HISS gives Sr2P [R-3m] a theoretical energy gap of 0.00 eV.
HISS predicts that TaMn2Si [Fm-3m] has a net magnetization of 0.25 Bohr magnetons per atom.
PBEsol predicts that a neutral Ni-on-Al antisite in MgNi2Al [Fm-3m] (32-atom cell, from the pure elements) has an E_f of 1.59 eV.
PET-MAD-S 1.6 (machine-learned potential) gives ZrNbV4Ir2 [Pm] a bulk elastic modulus of 184 GPa.
rev-vdW-DF2 gives BaCuAs [P-6m2] a DOS within ~0.4 eV of E_F of 0.373 states/eV per atom.
PBEsol+DMFT gives a Zn_Pd center (10-fold site) in Hf2VPd2Ni2As4 [Pm] (1-in-6 replacement) a long-time d-shell moment in the paramagnet (maximum over sites) of 1.885 μB and a maximum short-time (τ = 0) d-shell moment of 2.532 μB.
LDA gives a slab cut parallel to the (001) plane of Rh3Ni4 (t_film ≈ 12 Å, surface ∥ parent {100}_cubic, outermost Rh → Ru) a net magnetization of 0.28 Bohr magnetons per atom.
optB88-vdW gives Tl substituting for In in La3InO [R-3m] (1 in 7) (remark: doubtful: it includes the strain energy of another functional's geometry) an energy of substitution of 0.26 eV.
HSE06 predicts that HfTaV2Ge2 [P4mm] has a DOS within ~0.4 eV of E_F of 0.300 states/eV per atom.
PBEsol gives Cs2InCrCl6 [Fm-3m] (remark: not the ground state) an isotropic Poisson ratio (VRH) of 0.298, an isotropic aggregate V_P of 3.197 km s⁻¹, an aggregate shear-wave velocity V_S of 1.715 km s⁻¹ and a Debye temperature from elastic constants of 185.7 K.
r2SCAN predicts that V8Ru [I4/mmm] has a DOS within ~0.4 eV of E_F of 1.188 states/eV per atom.
LDA gives Ga2BAs3 [I-4m2] a theoretical minimum direct band gap of 0.583 eV.